| Crystal | Space group | Theory | Result |
|---|---|---|---|
| Nb5H4 | I4/m | DFT (r2SCAN) | electronic DOS at the Fermi energy 0.20 per eV per atom |
| Nd2Rh2In | P4/mbm | DFT (r2SCAN) | plasma frequency 3.13 eV; r.m.s. Fermi speed 3.73 ×10⁵ m/s; ρ·λ 20.2 ×10⁻¹⁶ Ω m²; minimum plasma frequency 2.55 eV; highest plasma frequency ωp in any direction 4.05 eV; figure of merit ρλ along the optimal transport axis 12.7 ×10⁻¹⁶ Ω m² |
| YAgSeS | P21 | DFT (r2SCAN) | m*_DOS (electrons) 0.46 m_0; electron effective density of states (Nc) at 300 K 7.9e+18 cm⁻³; energy separation to the next conduction band 0.22 eV; hole mass 0.62 m_0; hole DOS effective mass 0.60 m_0; effective density of states in the valence band at 300 K 1.2e+19 cm⁻³ |
| Rb2CdUSe4 | P2/m | r2SCAN+rVV10 | hole mass along the b-axis 0.60 m_0 |